Simulation summary

Within r2SCAN, the Cu-N pair (Cu on Ru's site and interstitial N) in Ru (P63/mmc) (96-site supercell, 3.32 Å apart, sharing 3 host neighbours, N beside 6 Ru) is found to have a change in total relaxation volume on association of the two defects of -0.2 Å³, a maximum host-atom displacement of 0.13 Å, a Bader charge on Cu of 0.06 e, a nearest Cu–Ru separation of 2.63 Å, an off-centre shift of copper relative to its lattice site of 0.04 Å and a Bader charge on N of -1.09 e. Within r2SCAN, a pair of Mn atoms, each substituting for Al, in RuAl (Pm-3m) (CsCl type, 108-site supercell, r = 5.18 Å (lattice-site distance 5.17 Å), 1 common host neighbour, ferromagnetic configuration) is found to have a change in total relaxation volume on association of the two defects of 0.1 Å³, a maximum host-atom displacement of 0.02 Å, a Bader charge on Mn of 0.71 e, a nearest Mn–Ru separation of 2.57 Å and an off-centre shift of manganese relative to its lattice site of 0.01 Å. Within r2SCAN, the N-P pair (interstitial N and P on Mo's site) in Mo (Im-3m) (108-site supercell, 2.84 Å apart, sharing no host neighbours, N beside 5 Mo) is found to have a change in total relaxation volume on association of the two defects of 2.3 Å³, a maximum host-atom displacement of 0.34 Å, a Bader charge on N of -1.44 e, a nearest N–Mo separation of 1.93 Å, a Bader charge on P of -0.94 e and a nearest P–Mo separation of 2.48 Å. The Ru_Cu + O_i defect complex in CuAl2 (I4/mcm) (θ-phase, 96 lattice sites per supercell, pair distance 3.19 Å, sharing 2 host neighbours, O sitting next to 4 Al atoms) was studied in r2SCAN, where its change in total relaxation volume on association of the two defects equals 0.6 Å³, its maximum host-atom displacement equals 0.26 Å, its Bader charge on Ru equals -3.90 e, its nearest Ru–Al separation equals 2.51 Å, its off-centre shift of ruthenium relative to its lattice site equals 0.09 Å and its Bader charge on O equals -1.82 e.